{"formula": "NiHg2TeO6", "sg": "No. 148", "xc": "r²SCAN+U", "electron effective mass [m_e]": 0.20}
{"formula": "K2Na3InO4", "sg": "Pnnm", "xc": "r²SCAN", "electron effective mass [m_e]": 0.40}
{"formula": "SrPuO8Se2", "sg": "No. 2", "xc": "r²SCAN", "electron effective mass [m_e]": 39.00}
{"formula": "RbGeCl3 (rubidium germanium chloride)", "sg": "No. 11", "xc": "r²SCAN+rVV10", "electron effective mass [m_e]": 1.80}
{"formula": "AgTlTeBr6", "sg": "No. 149", "xc": "r²SCAN+rVV10", "electron effective mass [m_e]": 0.89}
{"formula": "SrCa(CO3)2", "sg": "C2/c", "xc": "r²SCAN", "electron effective mass [m_e]": 2.00}
{"formula": "cesium strontium lead fluoride (Cs4SrPb3F12)", "sg": "No. 229", "xc": "r²SCAN", "electron effective mass [m_e]": 0.61}
{"formula": "ZnIO4H", "sg": "No. 9", "xc": "r²SCAN+rVV10", "electron effective mass [m_e]": 1.70}
{"formula": "NbCl4F", "sg": "No. 2", "xc": "r²SCAN+rVV10", "electron effective mass [m_e]": 8.70}
{"formula": "URb2Br2Cl4", "sg": "No. 12", "xc": "r²SCAN+U", "electron effective mass [m_e]": 14.00}
{"formula": "CoC34O4", "sg": "No. 166", "xc": "r²SCAN+rVV10", "electron effective mass [m_e]": 3.40}
{"formula": "Nb-V-Ir-Sn compound NbVIr2Sn2", "sg": "No. 6", "xc": "r²SCAN", "electron effective mass [m_e]": 0.47}